Calculated properties

* Rb3As2Cl9 (space group Pnma): r2SCAN+rVV10 min. optical phonon freq. (Γ point) 25 cm^-1, wavenumber of the highest vibrational mode at the Brillouin zone center with TO–LO splitting 335 cm^-1
* BaPd2Sb2 (space group I4/mmm): r²SCAN min. optical phonon freq. (Γ point) -36 cm^-1, maximum zone-center phonon frequency without the nonanalytic correction 160 cm^-1
* V3K2O8 (space group P4bm, tetragonal): r²SCAN min. optical phonon freq. (Γ point) 44 cm^-1
* Be15FeO16 (space group Cm): r²SCAN min. optical phonon freq. (Γ point) 138 cm^-1
* orthorhombic gadolinium scandium oxide: r²SCAN min. optical phonon freq. (Γ point) 84 cm^-1
* Ca2Mn3O8 (space group C2/m): r²SCAN min. optical phonon freq. (Γ point) 193 cm^-1
* Ru2Y5O12 (space group C2/m, monoclinic): r²SCAN min. optical phonon freq. (Γ point) 109 cm^-1
* Ba5P4 (space group Pnma): r2SCAN+rVV10 min. optical phonon freq. (Γ point) 10 cm^-1, wavenumber of the highest vibrational mode at the Brillouin zone center with TO–LO splitting 368 cm^-1